First-principles data

Within DFT-LDA, tellurium at the sulfur position in stannite-type Ag<sub>2</sub>ZnSnS<sub>4</sub> (1 in 16) is found to have a theoretical highest occupied to lowest unoccupied eigenvalue gap of 0.000 eV.
Within r2SCAN+D3(BJ), Ti6TeSe5 (Cmm2) is found to have a crystal density of 5.917 g cm⁻³, an average nearest-neighbor distance ⟨d<sub>NN</sub>⟩ of 2.596 Å, an a of 4.821 Å, a b-axis lattice constant of 14.47 Å, a c-axis lattice parameter of 6.514 Å and a mean Te–neighbor distance (5 nearest neighbors) of 2.787 Å.
Within DFT (r2SCAN), Pd<sub>2</sub>Sn<sub>4</sub>Sb (R-3m, No. 166) is found to have a mean density of states in a window of roughly ±0.4 eV centred on E<sub>F</sub> of 0.452 states/eV per atom.
Neutral interstitial lithium in HfSn<sub>2</sub>SiO<sub>8</sub> (Immm, No. 71) (24-atom cell, from the pure elements) was studied in DFT-LDA (remark: doubtful: it includes the strain energy of another functional's geometry), where its formation enthalpy equals 2.44 eV.
Within HISS, arsenic at the sulfur position (site 4 of 4) in Y<sub>2</sub>MnS<sub>4</sub> (Cmc2<sub>1</sub>, No. 36) (1 in 16) (remark: not the ground state) is found to have a theoretical largest energy gap near the Fermi level of 1.067 eV, a theoretical highest occupied to lowest unoccupied eigenvalue gap of 1.067 eV, a M<sub>tot</sub> per cell of 19 μ_B and a largest atomic spin magnetic moment of 4.593 μ_B.
Within r2SCAN+rVV10, a 2D slab of Y<sub>2</sub>CI<sub>2</sub> (P-3m1, No. 164) (1 layer) is found to have a reciprocal of the direction-averaged inverse hole effective mass of 0.363 m0.
Within r2SCAN+SOC, Ca3PdAl3Ge2 (P-62m) is found to have a theoretical bandgap energy of 0.00 eV.
a ZrTa<sub>2</sub>NbN<sub>4</sub>(11-20) slab (P-6m2, No. 187) (7.5 Å film) was studied in vdW-DF3-opt1 (remark: doubtful: it includes the strain energy of another functional's geometry), where its γ<sub>surf</sub> equals 2.91 J m⁻².
Chromium at the tin position (site 1 of 2) in TiSn<sub>3</sub>S<sub>8</sub> (C2/m, No. 12) (1 in 6) was studied in TM (remark: doubtful: the moment doesn't fit the electron count, so bands are partly filled on this k-mesh), where its theoretical highest occupied to lowest unoccupied eigenvalue gap equals 0.000 eV.
A neutral lanthanum antisite on the aluminum site (6-fold site) in LaY<sub>2</sub>Cu<sub>2</sub>Al<sub>7</sub> (C2/m, No. 12) (36-atom cell) was studied in DFT (PBEsol), where its mean density of states in a window of roughly ±0.4 eV centred on E<sub>F</sub> equals 0.449 states/eV per atom.
Within HISS, a Mg<sub>2</sub>Zn<sub>3</sub>Se<sub>5</sub>(100) slab (I-4m2, No. 119) (4.1 Å film) is found to have an EA of 3.05 eV.
A neutral phosphorus antisite on the arsenic site in a sheet of AsP<sub>5</sub> (30-atom cell, As-rich) was studied in BEEF-vdW, where its formation enthalpy equals -0.28 eV.
a Ru<sub>2</sub>NiGeSi<sub>2</sub>(110) slab (P4/mmm, No. 123) (4.2 Å film) was studied in vdW-DF2, where its mean density of states in a window of roughly ±0.2 eV centred on E<sub>F</sub> equals 0.517 states/eV per atom.
A neutral vacant nitrogen site in Ti<sub>4</sub>SnBiN<sub>2</sub> (P-6m2, No. 187) (32-atom cell, from the pure elements) was studied in SevenNet-l3i5 (machine-learned potential), where its formation enthalpy equals 3.83 eV.
Within WC, a neutral vacant lead site (4-fold site) in Pb<sub>4</sub>F<sub>7</sub>I (Cmcm, No. 63) (24-atom cell) (remark: doubtful: the moment doesn't fit the electron count, so bands are partly filled on this k-mesh) is found to have a M<sub>tot</sub> per cell of 1.152 μ_B and a largest atomic spin magnetic moment of 0.227 μ_B.
a K<sub>2</sub>PdS<sub>2</sub>(010) slab (Cmc2<sub>1</sub>, No. 36) (11.5 Å film) was studied in hybrid DFT (HSE06), where its average nearest-neighbor distance ⟨d<sub>NN</sub>⟩ equals 2.626 Å, its film thickness (nucleus to nucleus) equals 10.28 Å and its minimum distance between any two atoms equals 2.359 Å.
Cu<sub>2</sub>NiPd<sub>4</sub> (C2/m, No. 12) was studied in EAM (force field), where its shear sound speed (polycrystalline) equals 1.973 km s⁻¹ and its Debye temperature Θ<sub>D</sub> from the average sound velocity equals 277.8 K.
a TiHg(101) slab (P4/mmm, No. 123) (14.4 Å film) was studied in MVS, where its WF equals 4.36 eV.
Rhodium at the magnesium position (site 1 of 2) in Mg<sub>2</sub>SiO<sub>4</sub> (P-3m1, No. 164) (1 in 12) was studied in DFT (r2SCAN), where its M<sub>tot</sub> per cell equals 0.999 μ_B and its largest atomic spin magnetic moment equals 0.896 μ_B.
Cu substituting for Ru in RuO2 (Pa-3) (1 in 8) was studied in DFT (r2SCAN), where its mean density of states in a window of roughly ±0.4 eV centred on E<sub>F</sub> equals 0.566 states/eV per atom.
Within DFT (PBEsol), Ni<sub>2</sub>B<sub>2</sub>ClF<sub>9</sub> (P1, No. 1) (middle pair) (remark: not the ground state; doubtful) is found to have a theoretical largest energy gap near the Fermi level of 2.710 eV.
A neutral Au interstitial in Sr2Au2Sb (C2/m) (30-atom cell, from the pure elements) was studied in DFT (PBEsol) (remark: doubtful: it relaxed to a cell whose proportions differ from the given one's by over 8%), where its formation enthalpy equals 0.73 eV.
Within BEEF-vdW, BaNi<sub>2</sub>SnSb (P4/nmm, No. 129) (remark: doubtful: it includes the strain energy of another functional's geometry) is found to have an E<sub>form</sub> of -0.48 eV/atom.
Within hybrid DFT (HSE06), Pt<sub>2</sub>Pd (I4/mmm, No. 139) is found to have a theoretical bandgap energy of 0.00 eV.